Simulation summary

| crystal | symmetry | case | theory | remark | result |
|---|---|---|---|---|---|
| ScZrCu4Ga2(11-20) surface | P-6m2 | 10.4-Å-thick slab | r²SCAN | - | surface energy 1.80 J/m² |
| CoAsTe | P213 | - | PBEsol | - | mean electron mass 1.37 electron masses |
| La3Co2Si2N3 | I4/mmm | - | optPBE-vdW | - | density of states within about 0.2 eV of the Fermi level 0.400 states/eV per atom |
| SrHfIr2Al | I-4m2 | neutral iridium vacancy (VIr), supercell size: 25 atoms, reference: pure elements | LDA | doubtful: it includes the strain energy of another functional's geometry | defect formation energy 2.79 eV |
| ZrIrPdAl | F-43m | (110) surface, 9.0 Å film | LDA | - | work function 4.35 eV |
| ScZr6N8 | Fm-3m | neutral nitrogen vacancy (VN) (5-fold site), 30-atom host supercell | r²SCAN | - | mean outward shift of the defect site's first shell of neighbours 0.074 Å; largest shift of a host atom 0.089 Å |
| SnGe4SiN8 | F-43m | neutral Sn-on-Ge antisite, 28-atom cell | r²SCAN | - | mean outward shift of the defect site's first shell of neighbours 0.101 Å; largest shift of a host atom 0.121 Å |
| Y6N5F(010) surface | C2/m | 5.2-Å-thick slab | PBEsol | - | density of states within about 0.2 eV of the Fermi level 0.694 states/eV per atom |
| In2Ga2N3As | R3m | neutral nitrogen vacancy (VN) (next to 1 Ga and 3 In), 32-atom host supercell | HSE06 | - | density of states within about 0.4 eV of the Fermi level 0.107 states/eV per atom |
| ScAgGa | Immm | (100) surface, 8.9 Å film | HISS | doubtful: it includes the strain energy of another functional's geometry | surface energy 1.49 J/m² |
| Zn2AlIn2MnS8 | C2/m | - | OFR2 | - | density of states within about 0.4 eV of the Fermi level 0.136 states/eV per atom; spin polarisation near the Fermi level 98.88 %; largest spin moment on one atom 3.786 μB |
| V5W11 | P4/mmm | neutral tungsten antisite on the vanadium site (W_V) (site 2 of 3), 32-atom host supercell | r²SCAN+rVV10 | - | density of states within about 0.4 eV of the Fermi level 0.445 states/eV per atom |
| La2ScPdO6 | C2/m | - | PBEsol+DMFT | - | largest lasting moment of a d shell in the paramagnet 0.743 μB; largest instantaneous moment of a d shell 1.178 μB |
| Ba2Zn6Sn3 | P31m | - | HSE06 | - | density of states within about 0.4 eV of the Fermi level 0.214 states/eV per atom |
| V9W(010) surface | P21/m | 8.4-Å-thick slab | HSE06 | - | calculated band gap 0.00 eV |
| MgZr6Bi2 | P31m | neutral Mg interstitial, 27-atom cell, from the pure elements | PET-OMAD-S (machine-learned potential) | - | defect formation energy 2.49 eV |